Calculated properties

Calculations on monoclinic La4SbAs2P (space group P2/m, monoclinic) with r2SCAN+rVV10 yield a real part of the dielectric constant at a wavelength of 633 nm of 7.7 and an imaginary dielectric function ε_2(633 nm) of 8.5.
Calculations on orthorhombic Ni5ZnGa2 (space group Cmmm, orthorhombic) with r2SCAN meta-GGA yield a real part of the dielectric constant at a wavelength of 633 nm of -11 and an imaginary dielectric function ε_2(633 nm) of 18.
With r2SCAN meta-GGA, we obtain for monoclinic ScPd2 (space group C2/m, monoclinic) a real part of the dielectric constant at a wavelength of 633 nm of 4.8 and an imaginary dielectric function ε_2(633 nm) of 20.
With r2SCAN meta-GGA, we obtain for monoclinic Ca2Ag3Au2 (space group C2/m, monoclinic) a real part of the dielectric constant at a wavelength of 633 nm of -8.2 and an imaginary dielectric function ε_2(633 nm) of 9.4.
With r2SCAN meta-GGA, we obtain for monoclinic Mg2GaAl (space group P21/m, monoclinic) a real part of the dielectric constant at a wavelength of 633 nm of 6.8 and an imaginary dielectric function ε_2(633 nm) of 45.
With r2SCAN meta-GGA, we obtain for orthorhombic Sr3AgIn (space group Cmcm, orthorhombic) a real part of the dielectric constant at a wavelength of 633 nm of -6.6 and an imaginary dielectric function ε_2(633 nm) of 7.1.
Calculations on tetragonal AgCu2SiS4 (space group I-42m, tetragonal) with r2SCAN meta-GGA yield a real part of the dielectric constant at a wavelength of 633 nm of 3.6 and an imaginary dielectric function ε_2(633 nm) of 0.64.
With r2SCAN meta-GGA, we obtain for tetragonal Ag3As (space group I4/mmm, tetragonal) a real part of the dielectric constant at a wavelength of 633 nm of -2.5 and an imaginary dielectric function ε_2(633 nm) of 18.